DFT results

[r2SCAN on HSE06 geometries] 4H-SiC [P63mc], B on C's site next to Mg on Si's site, 4H polytype, charge 0, spin 1/2, on the hexagonal site of Si and the quasi-cubic site of C, about C1 symmetry, nucleus: Si with 4 C at 1.86 to 1.88 Å, 1.86 Å from the atom with the most spin (remark: this charge is never the stable one): Voronoi spin population of the atom = 0.000 electrons